Calculated properties

Within HSE06 (partly with r²SCAN force constants) + T-matrix and Boltzmann transport, Fe substituting for Zn (Fe_Zn) in indium gallium zinc oxide in R3m (ordered configuration, +2 charge state, 4 unpaired spins, carrier scattering excluded, defect density 1e20 cm⁻³) (remark: the same calculation in r2SCAN missed its lab check on dopants that give free carriers; leaves out scattering by the defect's spin or reorientation; the real, disordered material conducts heat much less well) is found to have an average inverse relaxation time for phonon-defect scattering at 1.5 THz (mass term only) of 0.011 ns⁻¹.